rVV10 run on HfPt3Se8 (C2/m), sheet, 2 layers finished: ionization potential (IP) = 5.35 eV
PBEsol+D3 run on Ca5Se4Te (I4/m), (001) surface, 9.0 Å film (remark: doubtful: it includes the strain energy of another functional's geometry) finished: surface energy σ = 0.62 J m-2